Crystal & Space group & System & Method & V-site substitutional solution enthalpy of Lu [eV] & Solution energy of Lu on the V site at saturation [eV] & Misfit volume of substitutional lutetium on the vanadium sublattice [Å3] \\
\hline
V$_8$C$_7$ (vanadium carbide) & P4$_3$32, #212 & dilute-limit Lu incorporation & r²SCAN & 0.19 & 1.43 & 7.8 \\